Relaxed structures from a DFT study of As on Ga's site at the Ga core of the 90° Shockley partial in GaP (F-43m)

They can include metastable forms and reference structures, such as a clean host or a free molecule. Learned potentials proposed many of the starting structures, and made any amorphous part.

The defect in the dipole's cell (AsGa287P288), relaxed in r2SCAN:
576
Lattice="18.8726 -18.9398 0.0166 21.1277 18.9398 -0.0294 0 0 15.4207" pbc="T T T"
P 15.073 -13.018 0.014
Ga 17.305 -12.223 0.013
P 10.565 -9.857 0.025
P 17.28 -9.858 0.015
Ga 12.814 -9.063 0.007
Ga 19.51 -9.069 0.01
P 19.551 -6.706 0.013
P 26.161 -6.715 0.003
Ga 28.378 -5.964 0.021
Ga 15.114 -5.908 0.012
Ga 21.777 -5.911 0.006
Ga 8.317 -5.843 0.018
P 28.441 -3.595 0.017
P 15.247 -3.549 0.018
P 21.905 -3.546 0.005
Ga 17.509 -2.76 0.008
Ga 24.133 -2.752 -0.005
Ga 3.65 -2.744 0.002
P 17.837 -0.409 0.006
Ga 1.039 0.401 0.007
Ga 7.487 0.484 0.003
P 34.076 2.713 0.004
P 20.337 2.761 -0.003
Ga 15.992 3.592 0.002
Ga 22.577 3.567 -0.005
Ga 36.303 3.561 -0.012
P 16.069 5.938 0.005
P 22.688 5.929 -0.001
P 29.432 5.868 0.035
Ga 18.274 6.714 -0.001
Ga 24.928 6.716 0.004
Ga 31.678 6.691 0.003
P 11.669 9.046 -0.011
P 18.296 9.069 0.003
P 24.969 9.085 -0.001
Ga 13.877 9.806 0.026
Ga 20.505 9.866 -0.006
Ga 27.208 9.889 0.013
P 20.467 12.227 -0.011
P 27.198 12.269 -0.006
Ga 16.049 12.94 -0.007
Ga 22.682 13.023 -0.014
Ga 18.121 16.147 -0.023
P 3.286 -0.391 0.052
Ga 29.414 3.479 0.09
P 13.852 12.154 0.069
Ga 30.66 -2.896 0.225
Ga 13.374 0.547 0.225
P 31.26 -0.602 0.75
Ga 11.124 0.551 1.248
P 33.326 -0.602 1.641
P 10.54 2.81 1.806
P 16.318 -16.173 1.934
Ga 18.535 -15.37 1.936
P 18.426 -13.013 1.938
P 25.031 -12.959 1.914
Ga 13.917 -12.259 1.944
Ga 20.643 -12.221 1.934
P 13.916 -9.878 1.947
P 20.614 -9.861 1.935
P 27.218 -9.858 1.914
Ga 16.159 -9.074 1.947
Ga 22.826 -9.063 1.932
Ga 29.44 -9.143 1.928
P 29.433 -6.808 1.936
P 22.86 -6.706 1.933
P 9.488 -6.62 1.947
Ga 18.451 -5.914 1.944
Ga 25.076 -5.936 1.928
P 25.172 -3.573 1.924
P 4.834 -3.516 1.933
P 18.586 -3.549 1.95
Ga 33.749 -2.925 1.931
Ga 27.384 -2.822 1.938
Ga 20.828 -2.747 1.929
P 27.708 -0.461 1.868
P 21.149 -0.392 1.91
Ga 23.411 0.41 1.859
Ga 37.746 0.409 1.89
P 4.056 2.772 1.915
P 17.04 2.751 1.927
P 23.699 2.763 1.911
Ga 32.835 3.435 1.932
Ga 25.977 3.528 1.919
Ga 6.217 3.64 1.891
Ga 19.253 3.554 1.928
Ga 12.705 3.652 1.891
P 32.793 5.838 1.922
P 19.361 5.915 1.927
P 26.057 5.903 1.925
P 12.758 5.983 1.92
Ga 8.365 6.743 1.869
Ga 14.974 6.706 1.931
Ga 21.58 6.718 1.926
P 14.984 9.051 1.948
P 21.618 9.082 1.924
P 28.343 9.075 1.94
Ga 17.186 9.838 1.931
Ga 23.844 9.88 1.924
P 17.149 12.193 1.93
P 23.821 12.247 1.915
Ga 19.346 12.999 1.918
Ga 26.053 13.057 1.921
P 19.231 15.359 1.904
Ga 21.423 16.169 1.898
P 21.097 18.529 1.898
Ga 9.45 -9.018 1.956
P 16.206 -6.702 1.954
Ga 31.628 -6.061 2.039
Ga 11.793 -5.9 1.959
P 11.975 -3.594 1.952
Ga 14.201 -2.752 1.98
Ga 7.062 -2.645 1.976
P 14.634 -0.411 1.978
Ga 4.429 0.417 1.969
Ga 16.826 0.386 1.958
Ga 28.313 6.682 1.966
P 6.718 -0.297 2.07
P 30.488 2.656 2.068
P 31.587 -3.721 2.173
Ga 29.859 0.366 2.378
P 11.309 -0.381 3.488
Ga 26.602 0.387 3.747
Ga 34.294 0.385 3.714
Ga 26.116 -9.111 3.847
P 8.387 -3.351 3.85
Ga 24.124 -2.764 3.848
Ga 10.836 -2.693 3.771
P 24.396 -0.405 3.822
P 36.588 -0.418 3.756
Ga 1.061 0.405 3.833
P 34.046 2.735 3.838
P 13.738 2.754 3.807
P 7.273 2.901 3.824
Ga 15.946 3.537 3.847
Ga 36.296 3.548 3.826
Ga 22.59 3.561 3.843
Ga 9.476 3.65 3.754
P 22.697 5.927 3.848
P 9.465 5.991 3.787
Ga 11.671 6.737 3.845
Ga 24.937 6.719 3.85
P 24.98 9.094 3.848
P 20.46 12.216 3.844
P 27.229 12.297 3.843
Ga 22.674 13.013 3.84
P 22.554 15.372 3.825
Ga 18.12 16.167 3.822
P 19.641 -16.174 3.862
Ga 21.845 -15.373 3.864
P 15.068 -13.031 3.868
P 21.74 -13.016 3.861
Ga 17.302 -12.232 3.865
Ga 23.941 -12.216 3.856
P 10.565 -9.87 3.879
P 17.282 -9.868 3.869
P 23.906 -9.866 3.858
Ga 12.817 -9.075 3.895
Ga 19.51 -9.075 3.864
P 26.119 -6.77 3.856
P 12.86 -6.709 3.905
P 19.554 -6.713 3.866
Ga 28.339 -6.091 3.863
Ga 15.107 -5.892 3.895
Ga 21.776 -5.912 3.859
Ga 8.35 -5.763 3.867
P 28.332 -3.769 3.852
P 21.901 -3.551 3.856
P 34.838 -3.625 3.875
P 15.258 -3.524 3.935
Ga 3.637 -2.759 3.854
Ga 17.52 -2.747 3.898
P 3.287 -0.402 3.851
P 17.836 -0.394 3.918
Ga 13.514 0.374 3.874
Ga 20.087 0.405 3.868
P 27.073 2.718 3.872
P 20.35 2.762 3.851
P 16.043 5.899 3.857
P 29.426 5.86 3.92
Ga 18.255 6.69 3.853
Ga 31.678 6.677 3.859
P 18.286 9.049 3.854
P 11.665 9.073 3.854
Ga 13.885 9.796 3.883
Ga 20.496 9.854 3.851
Ga 27.222 9.908 3.858
P 13.869 12.134 3.925
Ga 16.048 12.956 3.864
Ga 29.398 3.471 3.986
Ga 30.446 -2.924 4.102
Ga 7.72 0.595 4.074
P 29.878 -0.615 4.645
Ga 9.944 0.557 5.133
P 27.804 -0.604 5.513
P 33.416 -0.469 5.689
Ga 37.721 0.397 5.695
P 10.518 2.808 5.662
Ga 12.719 3.566 5.741
Ga 8.371 6.73 5.73
P 21.107 18.538 5.724
P 16.296 -16.182 5.785
Ga 18.521 -15.382 5.788
P 18.417 -13.021 5.794
P 25.035 -12.975 5.79
Ga 13.954 -12.237 5.806
Ga 20.636 -12.229 5.789
P 13.944 -9.875 5.812
P 20.606 -9.868 5.792
P 27.221 -9.863 5.773
Ga 16.178 -9.072 5.802
Ga 22.818 -9.07 5.783
Ga 29.436 -9.124 5.8
Ga 9.445 -9.027 5.802
P 29.432 -6.785 5.81
P 16.228 -6.709 5.807
P 22.848 -6.716 5.788
P 9.457 -6.631 5.798
Ga 25.064 -5.959 5.784
Ga 18.468 -5.918 5.799
Ga 11.723 -5.827 5.803
P 18.617 -3.559 5.809
P 25.138 -3.606 5.785
P 4.808 -3.55 5.772
P 11.778 -3.435 5.815
Ga 27.346 -2.913 5.762
Ga 20.85 -2.751 5.795
Ga 33.73 -2.835 5.787
Ga 7.033 -2.695 5.757
Ga 14.102 -2.686 5.843
P 6.476 -0.381 5.829
P 21.161 -0.397 5.79
Ga 4.287 0.402 5.805
Ga 16.68 0.399 5.833
Ga 23.388 0.42 5.769
P 4.06 2.77 5.774
P 17.021 2.753 5.781
P 23.682 2.772 5.78
Ga 19.247 3.545 5.775
Ga 32.916 3.541 5.805
Ga 6.238 3.618 5.776
Ga 25.945 3.555 5.775
P 12.75 5.924 5.759
P 19.356 5.91 5.779
P 26.045 5.92 5.785
P 32.842 5.907 5.785
Ga 14.96 6.686 5.787
Ga 21.578 6.707 5.775
Ga 28.298 6.704 5.821
P 14.979 9.036 5.807
P 21.613 9.071 5.776
P 28.333 9.086 5.794
Ga 17.185 9.824 5.782
Ga 23.839 9.863 5.775
P 17.155 12.177 5.78
P 23.807 12.228 5.766
Ga 19.346 13.004 5.769
Ga 26.035 13.031 5.763
P 19.231 15.368 5.753
Ga 21.426 16.175 5.751
Ga 31.637 -6.05 5.864
P 31.604 -3.707 5.949
P 14.383 -0.33 5.935
P 30.681 2.702 5.928
Ga 31.281 0.407 6.232
P 9.79 -0.376 7.355
Ga 10.409 -2.667 7.628
P 24.551 -0.403 7.635
Ga 26.853 0.391 7.585
Ga 34.529 0.37 7.569
Ga 9.492 3.621 7.606
P 19.634 -16.177 7.715
Ga 21.838 -15.375 7.711
P 15.076 -13.027 7.734
P 21.745 -13.012 7.714
Ga 17.306 -12.226 7.726
Ga 23.94 -12.181 7.702
P 10.562 -9.855 7.736
P 17.284 -9.862 7.732
P 23.92 -9.832 7.709
Ga 12.808 -9.055 7.726
Ga 19.513 -9.071 7.724
Ga 26.137 -9.069 7.697
P 12.85 -6.678 7.715
P 19.557 -6.708 7.73
P 26.162 -6.715 7.711
Ga 28.378 -5.965 7.731
Ga 8.269 -5.872 7.723
Ga 15.11 -5.904 7.727
Ga 21.781 -5.91 7.72
P 34.83 -3.651 7.7
P 28.441 -3.596 7.727
P 8.177 -3.512 7.708
P 15.24 -3.543 7.731
P 21.913 -3.546 7.724
Ga 3.653 -2.752 7.708
Ga 17.508 -2.757 7.724
Ga 24.139 -2.752 7.711
P 17.834 -0.406 7.714
P 36.731 -0.426 7.654
Ga 1.039 0.399 7.713
Ga 7.585 0.396 7.731
Ga 20.065 0.405 7.697
P 27.111 2.738 7.677
P 34.074 2.711 7.714
P 7.327 2.78 7.679
P 20.336 2.761 7.707
P 13.81 2.881 7.698
Ga 16.002 3.603 7.709
Ga 22.575 3.564 7.705
Ga 36.303 3.554 7.702
P 16.073 5.946 7.715
P 22.683 5.924 7.709
P 29.431 5.868 7.745
P 9.46 5.965 7.651
Ga 11.672 6.705 7.684
Ga 18.278 6.718 7.708
Ga 24.923 6.707 7.713
Ga 31.678 6.691 7.714
P 11.669 9.045 7.698
P 18.297 9.072 7.712
P 24.958 9.074 7.709
Ga 13.877 9.806 7.735
Ga 20.506 9.866 7.704
Ga 27.194 9.869 7.72
P 20.465 12.227 7.699
P 27.168 12.239 7.701
Ga 16.049 12.939 7.703
Ga 22.68 13.021 7.694
P 22.564 15.381 7.68
Ga 18.119 16.146 7.684
P 3.285 -0.399 7.758
Ga 29.414 3.479 7.8
P 13.852 12.154 7.778
Ga 30.66 -2.896 7.935
Ga 13.39 0.581 7.936
P 31.26 -0.602 8.461
Ga 11.161 0.582 8.986
P 33.326 -0.603 9.352
P 11.774 -3.425 9.519
P 10.546 2.83 9.522
P 16.318 -16.177 9.646
Ga 18.534 -15.372 9.644
P 18.428 -13.015 9.648
P 25.034 -12.969 9.612
Ga 20.644 -12.223 9.641
P 20.617 -9.863 9.646
P 27.217 -9.855 9.62
Ga 22.829 -9.063 9.64
Ga 29.44 -9.144 9.637
P 29.433 -6.808 9.646
P 22.864 -6.707 9.644
Ga 25.08 -5.936 9.639
Ga 11.717 -5.812 9.605
P 25.177 -3.573 9.637
P 4.816 -3.525 9.646
Ga 33.75 -2.926 9.641
Ga 27.388 -2.822 9.65
Ga 14.129 -2.7 9.632
Ga 20.826 -2.746 9.643
P 27.709 -0.46 9.579
P 21.148 -0.392 9.62
Ga 23.411 0.409 9.57
Ga 37.743 0.406 9.598
P 4.061 2.77 9.62
P 17.041 2.758 9.638
P 23.698 2.762 9.622
Ga 32.835 3.436 9.643
Ga 25.977 3.527 9.63
Ga 6.228 3.625 9.577
Ga 19.254 3.555 9.638
Ga 12.711 3.665 9.603
P 32.792 5.839 9.633
P 19.36 5.916 9.637
P 26.055 5.901 9.635
P 12.762 5.993 9.632
Ga 8.363 6.747 9.569
Ga 14.978 6.711 9.643
Ga 21.579 6.716 9.637
P 21.614 9.08 9.635
P 28.337 9.071 9.649
Ga 17.188 9.84 9.642
Ga 23.84 9.875 9.634
P 17.149 12.194 9.641
P 23.811 12.241 9.626
Ga 19.346 12.999 9.628
Ga 26.04 13.049 9.629
P 19.227 15.358 9.612
Ga 21.418 16.167 9.603
P 21.092 18.527 9.602
Ga 13.915 -12.256 9.657
P 13.915 -9.871 9.657
Ga 16.16 -9.071 9.658
Ga 9.443 -9.022 9.666
P 16.203 -6.699 9.666
P 9.453 -6.625 9.651
Ga 31.629 -6.061 9.749
Ga 18.449 -5.914 9.655
P 18.579 -3.549 9.663
Ga 7.047 -2.678 9.664
P 14.635 -0.384 9.688
Ga 4.427 0.414 9.666
Ga 16.834 0.393 9.666
Ga 28.311 6.68 9.677
P 14.985 9.054 9.659
P 6.71 -0.322 9.774
P 30.488 2.657 9.779
P 31.588 -3.721 9.883
Ga 29.86 0.367 10.088
P 11.306 -0.34 11.222
Ga 34.294 0.385 11.424
Ga 10.735 -2.629 11.481
P 3.272 -0.401 11.546
P 24.396 -0.405 11.532
P 36.588 -0.418 11.467
Ga 1.051 0.406 11.535
Ga 26.602 0.387 11.458
P 34.046 2.735 11.548
P 13.74 2.762 11.521
P 7.263 2.922 11.529
Ga 36.296 3.548 11.535
Ga 9.464 3.683 11.454
P 9.46 6.016 11.493
P 22.539 15.369 11.534
Ga 18.121 16.166 11.533
P 19.638 -16.174 11.568
Ga 21.841 -15.37 11.565
P 15.069 -13.03 11.576
P 21.741 -13.015 11.567
Ga 17.303 -12.231 11.574
Ga 23.942 -12.215 11.553
P 10.562 -9.862 11.588
P 17.283 -9.868 11.577
P 23.907 -9.866 11.564
Ga 19.512 -9.076 11.572
Ga 26.118 -9.111 11.555
Ga 12.799 -9.027 11.576
P 26.121 -6.771 11.566
P 19.555 -6.713 11.575
P 12.819 -6.632 11.566
Ga 28.341 -6.091 11.573
Ga 15.088 -5.876 11.591
Ga 21.778 -5.914 11.569
Ga 8.334 -5.763 11.578
P 28.334 -3.77 11.563
P 21.901 -3.553 11.566
P 34.838 -3.624 11.586
P 15.179 -3.507 11.606
P 8.342 -3.348 11.564
Ga 3.614 -2.758 11.555
Ga 24.124 -2.764 11.559
Ga 17.476 -2.741 11.588
P 17.832 -0.393 11.627
Ga 13.522 0.385 11.595
Ga 20.086 0.404 11.578
P 27.074 2.718 11.583
P 20.348 2.762 11.562
Ga 15.949 3.54 11.56
Ga 22.589 3.56 11.554
P 16.044 5.902 11.569
P 22.696 5.926 11.559
P 29.426 5.863 11.631
Ga 11.672 6.742 11.557
Ga 18.256 6.691 11.564
Ga 24.936 6.718 11.561
Ga 31.679 6.681 11.569
P 18.286 9.05 11.565
P 11.666 9.078 11.565
P 24.978 9.093 11.559
Ga 13.886 9.799 11.595
Ga 20.495 9.853 11.562
Ga 27.219 9.907 11.568
P 13.87 12.136 11.636
P 20.458 12.214 11.556
P 27.219 12.296 11.554
Ga 16.049 12.957 11.575
Ga 22.671 13.011 11.552
Ga 29.399 3.473 11.697
Ga 30.449 -2.923 11.814
Ga 7.686 0.614 11.755
P 29.879 -0.615 12.356
Ga 9.902 0.641 12.791
P 27.805 -0.604 13.224
Ga 6.976 -2.654 13.432
P 33.417 -0.468 13.4
Ga 37.722 0.398 13.406
P 10.507 2.857 13.364
Ga 8.368 6.738 13.443
P 21.108 18.54 13.435
P 16.296 -16.181 13.494
Ga 18.521 -15.38 13.497
P 18.418 -13.02 13.503
P 25.028 -12.955 13.495
Ga 13.95 -12.22 13.503
Ga 20.637 -12.229 13.498
P 13.934 -9.851 13.495
P 20.607 -9.868 13.502
P 27.22 -9.858 13.485
Ga 16.174 -9.064 13.503
Ga 22.82 -9.073 13.492
Ga 29.436 -9.122 13.512
Ga 9.444 -9.03 13.516
P 29.432 -6.784 13.522
P 16.218 -6.701 13.501
P 22.849 -6.718 13.498
P 9.453 -6.631 13.504
Ga 25.065 -5.961 13.494
Ga 18.46 -5.915 13.501
Ga 11.709 -5.835 13.521
P 18.593 -3.555 13.498
P 25.139 -3.607 13.494
P 4.779 -3.545 13.475
P 11.748 -3.441 13.477
Ga 27.347 -2.914 13.473
Ga 20.835 -2.751 13.495
Ga 33.732 -2.834 13.499
P 21.158 -0.398 13.5
P 6.438 -0.345 13.515
Ga 4.252 0.412 13.502
Ga 16.686 0.399 13.548
Ga 23.387 0.42 13.479
P 4.045 2.779 13.48
P 17.02 2.753 13.494
P 23.682 2.772 13.49
Ga 19.247 3.545 13.487
Ga 32.918 3.543 13.515
Ga 6.214 3.645 13.472
Ga 12.72 3.572 13.455
Ga 25.945 3.556 13.486
P 12.751 5.929 13.472
P 19.356 5.91 13.491
P 26.045 5.922 13.496
P 32.843 5.91 13.494
Ga 14.961 6.689 13.499
Ga 21.579 6.708 13.487
Ga 28.297 6.706 13.533
P 14.98 9.038 13.519
P 21.614 9.072 13.488
P 28.332 9.089 13.505
Ga 17.186 9.825 13.493
Ga 23.841 9.866 13.487
P 17.155 12.178 13.492
P 23.81 12.23 13.48
Ga 19.346 13.004 13.482
Ga 26.038 13.037 13.478
P 19.229 15.368 13.466
Ga 21.423 16.177 13.464
Ga 31.638 -6.049 13.576
Ga 14.09 -2.681 13.565
P 14.389 -0.332 13.647
P 30.683 2.703 13.638
P 31.606 -3.706 13.661
Ga 31.282 0.408 13.942
P 9.655 -0.237 14.992
P 24.549 -0.404 15.344
Ga 26.853 0.391 15.294
Ga 34.531 0.372 15.281
Ga 9.48 3.629 15.322
P 19.631 -16.175 15.427
Ga 21.834 -15.37 15.426
P 21.743 -13.009 15.427
Ga 23.938 -12.178 15.418
P 23.919 -9.83 15.422
Ga 26.138 -9.07 15.412
P 12.859 -6.694 15.419
P 34.831 -3.65 15.412
P 8.129 -3.454 15.37
As 10.371 -2.529 15.38
P 36.734 -0.424 15.366
Ga 20.066 0.405 15.409
P 27.111 2.737 15.387
P 7.291 2.843 15.388
P 13.8 2.858 15.41
P 9.457 5.971 15.365
Ga 11.671 6.707 15.396
P 22.564 15.383 15.393
